DFT results

[transition-state theory on rev-vdW-DF2//r²SCAN+rVV10] clean W(110), MoCl5 adsorbed on a full inhibitor layer of phenylphosphonic acid (bound by PhPO3H2 → PC6H6O3* + ½ H2; 2.0 per nm²), less one molecule per cell,, 1.48 nm² cell, gas at 10 Pa (remark: not checked against measurements; with estimated vibrations): log10 θ_mol,eq (fractional, non-reactive) at 400 °C = 0.0
[transition-state theory on ωB97M-V//r²SCAN+rVV10] amorphous Al2O3 with 7.2 OH per nm², carrying the product of O-H* + RuCpEt(CO)2 → O-RuEt(CO)2* + CpH, H2 adsorbed, 1.11 nm² cell, gas at 10 Pa (remark: not checked against measurements; one patch of a glass that a learned potential made; the precursor's own reaction is doubtful; the slab has a lower form): log10 θ_mol,eq (fractional, non-reactive) at 250 °C = -7.5
[transition-state theory on optB88-vdW//r²SCAN+rVV10] clean Cu(111), (1-ethyl-1,4-cyclohexadiene)(ethylbenzene)ruthenium adsorbed on a full inhibitor layer of aniline (bound by aniline → C6H6N* + ½ H2; 5.4 per nm²), less one molecule per cell,, 1.48 nm² cell, gas at 10 Pa (remark: not checked against measurements; with estimated vibrations): log10 θ_mol,eq (fractional, non-reactive) at 250 °C = -7.3
[transition-state theory on rev-vdW-DF2//r²SCAN+rVV10] clean Mo(110), Si(NCO)4 adsorbed on a full inhibitor layer of butanethiol (bound by BuSH → C4H9S* + ½ H2; 5.9 per nm²), less one molecule per cell,, 1.54 nm² cell, gas at 10 Pa (remark: not checked against measurements; with estimated vibrations): log10 θ_mol,eq (fractional, non-reactive) at 250 °C = -10.1